Simulation summary

Zr₃Ba₈Sb₄O₂₄ (I4/mmm), calculated at 600 K by r²SCAN -> frequency below which heat is carried (50%) 52 cm-1, frequency below which heat is carried (90%) 205 cm-1
kagome Sn₂Fe₃ (R3̄m), calculated at 300 K by r²SCAN -> frequency below which heat is carried (50%) 61 cm-1, frequency below which heat is carried (90%) 194 cm-1
Ba₂HBr₂F (P4̄m2), calculated at 600 K by r2SCAN+rVV10 -> frequency below which heat is carried (50%) 54 cm-1, frequency below which heat is carried (90%) 97 cm-1
BaP₁₅ (P1̄), calculated at 600 K by r2SCAN+rVV10 -> frequency below which heat is carried (50%) 43 cm-1, frequency below which heat is carried (90%) 171 cm-1
Ti2Ag (I4/mmm), at 600 K by r²SCAN -> frequency below which heat is carried (50%) 81 cm-1, frequency below which heat is carried (90%) 217 cm-1
Mn₄CoO₈ (C2/m), calculated at 300 K by r2SCAN+U -> frequency below which heat is carried (50%) 89 cm-1, frequency below which heat is carried (90%) 287 cm-1
YVF7 (P21/c), at 300 K by r2SCAN+U -> frequency below which heat is carried (50%) 52 cm-1, frequency below which heat is carried (90%) 322 cm-1
Li2CeN2 (P-3m1), at 300 K by r²SCAN -> frequency below which heat is carried (50%) 83 cm-1, frequency below which heat is carried (90%) 161 cm-1
cesium hexatantalate (I4/m), calculated at 300 K by r²SCAN -> frequency below which heat is carried (50%) 23 cm-1, frequency below which heat is carried (90%) 95 cm-1
TaLa₃O₇ (P1̄), calculated at 300 K by r²SCAN -> frequency below which heat is carried (50%) 54 cm-1, frequency below which heat is carried (90%) 158 cm-1
MgAs₂ (I4₁22), calculated at 300 K by r²SCAN -> frequency below which heat is carried (50%) 43 cm-1, frequency below which heat is carried (90%) 120 cm-1
TeO2 (C2/c), at 300 K by r2SCAN+rVV10 -> frequency below which heat is carried (50%) 59 cm-1, frequency below which heat is carried (90%) 274 cm-1
LuGd₇O₁₂ (I2₁2₁2₁), calculated at 300 K by r²SCAN -> frequency below which heat is carried (50%) 46 cm-1, frequency below which heat is carried (90%) 105 cm-1
TiYSbO₆ (P3̄1c), calculated at 300 K by r²SCAN -> frequency below which heat is carried (50%) 72 cm-1, frequency below which heat is carried (90%) 180 cm-1
FeMnSi₂O₆ (C2/c), calculated at 600 K by r2SCAN+U -> frequency below which heat is carried (50%) 76 cm-1, frequency below which heat is carried (90%) 535 cm-1
PdCoZnO₄ (Imma), calculated at 600 K by r2SCAN+U -> frequency below which heat is carried (50%) 65 cm-1, frequency below which heat is carried (90%) 184 cm-1